DFT results

| Formula | Space group | Method | Remark | Result |
|---|---|---|---|---|
| Nb3Ba electrode on amorphous HfO2 | - | r²SCAN with HSE06 band edges | a learned potential made the glass; doubtful | hole barrier 4.60 eV |
| HfSeS/MoSi2N4 heterobilayer | - | HSE06 with r²SCAN's spin-orbit shift | - | calculated lower sheet's gap 2.40 eV; calculated upper sheet's gap 1.41 eV |
| Cmc21 Bi2SiO5(110)/I-42d CuInS2(110) | - | r²SCAN+rVV10 with HSE06 band edges | - | valence offset (film less substrate) -1.99 eV; conduction offset (film less substrate) 0.560 eV |
| P212121 BaSiO3(001)/P21/c ZrO2(110) | - | r²SCAN+rVV10 with HSE06 band edges | - | valence offset (film less substrate) -1.20 eV; conduction offset (film less substrate) 0.0587 eV |
| Fm-3m BaSe(100) on Fm-3m RbBr(100) | - | r²SCAN+rVV10 | - | work of separation 0.532 J/m²; shortest distance across 3.38 Å; interface dipole 0.439 eV |
| I-42d AgAlS2(101)/Pm-3m BaSnO3(100) | - | r²SCAN+rVV10 | - | work of separation 1.41 J/m²; shortest distance across 1.75 Å; interface dipole 1.49 eV |
| Fm-3m Au(111) on Pnma K2SO4(100) | - | r²SCAN+rVV10 | this method failed a lab check: work of separation | work of separation 0.309 J/m² |
| WAg2Se4 bilayer | - | r²SCAN+rVV10 | this method failed a lab check: work of separation | work of separation 0.296 J/m² |
| C2/c Nb2O5(100)/Fd-3m Mg2GeO4(111) | - | r²SCAN+rVV10 | - | work of separation 2.87 J/m²; shortest distance across 1.98 Å; interface dipole -0.468 eV |
| tetragonal HfTi4N4 (hafnium titanium nitride) | I4/m, no. 87 | r2SCAN | - | density 7.18 g/cm³; energy above competing phases 47 meV/atom; cohesive energy 6.68 eV/atom; states at Fermi level 0.48 per eV per atom |
| Zn on SiGe(001) | - | r2SCAN | - | interface energy 0.821 J/m² |
| LaScO3/Ba0.5Pb0.5TiO3 heterostructure, coherently strained to (001)-oriented Ba0.5Pb0.5TiO3 | - | a dielectric-dependent hybrid + SOC | this method failed a lab check: barrier for electrons | electron barrier from the first layer into the second -2.87 eV |
| Fm-3m BaO(100)/I-42d CuAlS2(110) | - | r²SCAN+rVV10 | - | work of separation 0.990 J/m²; shortest distance across 1.73 Å; interface dipole -3.02 eV |
| Fm-3m Pd(111)/P63/mmc Ti2AlN(0001), lattice match 2 | - | r²SCAN+rVV10 | - | work of separation 5.67 J/m²; shortest distance across 2.40 Å; contact potential 0.543 eV |
| Fm-3m Pt(111)/I4/mcm Ta5Si3(101) | - | r²SCAN+rVV10 | - | work of separation 5.25 J/m²; shortest distance across 2.44 Å; contact potential 1.60 eV |
| P-3m1 AgScSe2(10-10)/R-3m Bi2Te3(0001) | - | r²SCAN+rVV10 | - | work of separation 0.298 J/m²; shortest distance across 3.02 Å; interface dipole 0.532 eV |
| Fm-3m MgO(100)/P-3m1 Hf2N2S(0001) | - | r²SCAN+rVV10 with HSE06 band edges | - | valence offset (film less substrate) -2.19 eV; conduction offset (film less substrate) 2.75 eV |
| F-43m AlP(110)/F-43m GaN(110) | - | r²SCAN+rVV10 with HSE06 band edges | - | valence offset (film less substrate) 0.685 eV; conduction offset (film less substrate) -0.0532 eV |
| P-4m2 AlInP2(100) [zincblende (110)]/P-4m2 AlGaAs2(100) [zincblende (110)] | - | r²SCAN+rVV10 | - | work of separation 2.14 J/m²; shortest distance across 2.36 Å; interface dipole 0.0821 eV |
| R-3m Bi2GeTe4(0001)/Cmcm Al2TiO5(011) | - | r²SCAN+rVV10 | - | work of separation 0.234 J/m²; shortest distance across 3.15 Å; interface dipole -0.195 eV |
| P-4m2 InGaAs2(100) [zincblende (110)]/P21/c Pb2O3(10-1), lattice match 2 | - | r²SCAN+rVV10 with HSE06 band edges | - | valence offset (film less substrate) 1.54 eV; conduction offset (film less substrate) 0.109 eV |
| ZrO2(111) (baddeleyite structure) with a Ta(110) overlayer | - | r²SCAN+rVV10 with HSE06 band edges | - | electron barrier 1.09 eV |
| P63/mmc Al5C3N(0001) on Fd-3m Si(111), fit 2 | - | r²SCAN+rVV10 | - | shortest distance across 2.03 Å |
| monolayer InSe on VS2 | - | r²SCAN+rVV10 with HSE06 band edges | this method failed a lab check: a barrier's change between two contacts, against spectra | electron barrier 1.35 eV; hole barrier 1.06 eV |